At the r2SCAN meta-GGA level, monoclinic Ag<sub>2</sub>AuF<sub>6</sub> (No. 14) shows a silver 4d occupation number per atom of 9.6, an occupied Ag 4d band centre relative to E<sub>F</sub> of -2.02 eV, a gold 5d occupation number per atom of 8.7, an occupied Au 5d band centre relative to E<sub>F</sub> of -4.23 eV, a fluorine 2p occupation number per atom of 5.6 and an occupied F 2p band centre relative to E<sub>F</sub> of -4.25 eV. According to r2SCAN+rVV10, monoclinic Be<sub>2</sub>Br<sub>3</sub>Cl (No. 8) has a slope of E<sub>g</sub> versus pressure of -257 meV/GPa, a calculated V(dE_g/dV) of 2.67 eV, a calculated rate of change of the minimum vertical gap with the natural logarithm of volume of 3.00 eV and a B of 10.4 GPa. At the r2SCAN meta-GGA level, rhombohedral Ag<sub>3</sub>AmSe<sub>3</sub> (No. 148) shows a resistivity–mean free path product along the worst axis of 81.6 ×10⁻¹⁶ Ω m² and a degree of transport spin polarisation of 100 %. According to r2SCAN meta-GGA, orthorhombic Zr<sub>2</sub>FeP (No. 38) has a calculated bandgap of 0.00 eV.